{"formula": "tetragonal IrCu₂Al₆ intermetallic", "sg": "I4/mmm, no. 139", "case": "under an applied pressure of 3 GPa", "xc": "DFT-LDA", "unit cell dimension a [angstrom]": 4.022, "unit cell dimension c [angstrom]": 17.12, "ρ_calc [g/cm³]": 5.771, "mean NN distance [angstrom]": 2.458, "mean Ir-site bond distance (CN = 8) [angstrom]": 2.488}
{"formula": "orthorhombic SrCoTl₄ intermetallic", "sg": "Cmcm, no. 63", "xc": "DFT (PBE)", "unit cell dimension a [angstrom]": 4.653, "b-axis length [angstrom]": 18.00, "unit cell dimension c [angstrom]": 7.586}
{"formula": "orthorhombic Mg₄MnPt intermetallic", "sg": "C222, no. 21", "xc": "DFT (PBE)", "unit cell dimension a [angstrom]": 5.369, "b-axis length [angstrom]": 9.327, "unit cell dimension c [angstrom]": 13.99}
{"formula": "orthorhombic vanadium cobalt silicide (VCoSi)", "sg": "Amm2, no. 38", "case": "+3% (001) biaxial strain", "xc": "DFT (PBEsol)", "unit cell dimension a [angstrom]": 7.481, "b-axis length [angstrom]": 4.850, "unit cell dimension c [angstrom]": 7.861, "ρ_calc [g/cm³]": 6.425, "mean NN distance [angstrom]": 2.395, "shortest bond length from Co to its first coordination sphere [angstrom]": 2.248}